## Na₂TaNbO₆ in R3, #146, ε_biax = +0.75% in the (0001) plane
DFT (PBE) results
frequency of the lowest Γ-point optical mode (negative values denote imaginary frequencies): 134.1 1/cm

## MoSi2-type Hf₂Cu in I4/mmm, #139, lattice parameters set to Hf₂Pd values
PET-OMat-S (machine-learned potential) results
frequency of the lowest Γ-point optical mode (negative values denote imaginary frequencies): 103.7 1/cm

## Ru₂B₃ in P6₃/mmc, #194, ε_biax = -0.5% in the (0001) plane
DFT (PBEsol) results
frequency of the lowest Γ-point optical mode (negative values denote imaginary frequencies): 124.9 1/cm

## Rb₂WCl₆ in Fm3̄m, #225
PET-OMat-S (machine-learned potential) results
frequency of the lowest Γ-point optical mode (negative values denote imaginary frequencies): 26.87 1/cm

## InGa₂Sb₃ in P3m1, #156
PET-OMat-S (machine-learned potential) results
frequency of the lowest Γ-point optical mode (negative values denote imaginary frequencies): 23.90 1/cm

## Al₃PBiSb in P3m1, #156
DFT (PBE) results
frequency of the lowest Γ-point optical mode (negative values denote imaginary frequencies): 38.18 1/cm

## Ga₃PAsSb in P3m1, #156
DFT (LDA) results
frequency of the lowest Γ-point optical mode (negative values denote imaginary frequencies): 44.78 1/cm

## ZrSe₂, freestanding sheet
CHGNet 0.3.0 (machine-learned potential) results
frequency of the lowest Γ-point optical mode (negative values denote imaginary frequencies): 99.74 1/cm

## Ru₃Ni₂ in P3̄m1, #164
MACE-MPA-0 (machine-learned potential) results
frequency of the lowest Γ-point optical mode (negative values denote imaginary frequencies): 62.96 1/cm

## BaPbSn2O6 in Pmm2
MACE-MPA-0+D3(BJ) (machine-learned potential) results
frequency of the lowest Γ-point optical mode (negative values denote imaginary frequencies): 42.56 1/cm

## Cu₂PtNi in Cmmm, #65
EAM (force field) results
frequency of the lowest Γ-point optical mode (negative values denote imaginary frequencies): 96.20 1/cm

## wurtzite MgO in P6₃mc, #186, under uniaxial strain of -2.4% in the [11̄00] direction
MACE-MPA-0+D3(BJ) (machine-learned potential) results
frequency of the lowest Γ-point optical mode (negative values denote imaginary frequencies): 169.5 1/cm

## LiHTa2O6 in R3
SevenNet-l3i5 (machine-learned potential) results
frequency of the lowest Γ-point optical mode (negative values denote imaginary frequencies): -1388 1/cm

## In₅AlP₆ in P4̄m2, #115
DFT (PBEsol) results
frequency of the lowest Γ-point optical mode (negative values denote imaginary frequencies): 47.88 1/cm

## Ga₅AlPAs₅ in P3m1, #156
SevenNet-0 (machine-learned potential) results
frequency of the lowest Γ-point optical mode (negative values denote imaginary frequencies): 36.19 1/cm

## Mg3ZnO4 in P4/mmm, -3.6% uniaxial strain along [001], other dimensions held
DFT (PBE) results
frequency of the lowest Γ-point optical mode (negative values denote imaginary frequencies): 147.3 1/cm
mean electronic dielectric constant ε∞: 3.596

## TiSi3O8 in Cmmm
DFT (PBEsol) results
frequency of the lowest Γ-point optical mode (negative values denote imaginary frequencies): 141.8 1/cm
mean electronic dielectric constant ε∞: 4.577

## Ge in P6₃/mmc, #194
PET-OMAD-S (machine-learned potential) results
frequency of the lowest Γ-point optical mode (negative values denote imaginary frequencies): -48.47 1/cm

## eitelite Na₂MgC₂O₆, under 5 GPa pressure
DFT (r2SCAN) results
frequency of the lowest Γ-point optical mode (negative values denote imaginary frequencies): 129.9 1/cm
mean electronic dielectric constant ε∞: 2.450
mean long-wavelength refractive index: 1.565
optical anisotropy Δn (ne − no): -0.149
expt.: Na2MgC2O6 (eitelite, R-3) at ambient pressure: refractive index = 1.605 (at 589 nm, in the basal plane)

## 1T-PtSe₂ in P3̄m1, #164, under uniaxial strain of -1% in the [11̄00] direction
PBE+D3(BJ) results
frequency of the lowest Γ-point optical mode (negative values denote imaginary frequencies): 158.2 1/cm

## Ag₂In₂IClBr₂ in P4mm, #99
DFT (PBEsol) results
frequency of the lowest Γ-point optical mode (negative values denote imaginary frequencies): 12.36 1/cm

## Ru3Sn2 in R-3m
PET-OMat-S (machine-learned potential) results
frequency of the lowest Γ-point optical mode (negative values denote imaginary frequencies): 57.22 1/cm

## CoZn in P6̄m2, #187
CHGNet 0.3.0 (machine-learned potential) results
frequency of the lowest Γ-point optical mode (negative values denote imaginary frequencies): 105.3 1/cm

## Mn₃Co₂RuGe₆ in Cmmm, #65
PET-OMat-S (machine-learned potential) results
frequency of the lowest Γ-point optical mode (negative values denote imaginary frequencies): -113.3 1/cm